Computed values

PBEsol predicts that the Mg3RhCu2(110) surface (P4/mmm) (4.4 Å thick film) has a work function Φ of 3.50 eV. HSE06 predicts that a P-on-Se substitution (PSe) (next to 1 Nb and 2 Ti) in a sheet of Nb2TiSe6 (substitution level 1/18) has a work function Φ of 5.08 eV.